Simulation summary

We ran DFT (r2SCAN) on TiNbN2 (space group P4/mmm, tetragonal) (ε_biax = +0.8% in the (110) plane) and found that its calculated electronic band gap is 0.00 eV.